{"formula": "Au₂S (gold sulfide)", "sg": "#57", "xc": "DFT-HSE06", "calculated least direct gap [eV]": 2.19}
{"formula": "Na₂Nb₄O₁₁ (sodium niobium oxide)", "sg": "#35", "xc": "DFT-r2SCAN", "magnetic moment [μB per atom]": 0.00}
{"formula": "Bi4Si9O24", "sg": "P-6", "xc": "DFT-r2SCAN", "formation energy [eV per atom]": -2.57}
{"formula": "K₃TmU₃O₁₂ (potassium thulium uranium oxide)", "sg": "#166", "xc": "DFT-r2SCAN", "volume [Å³ per atom]": 16.0}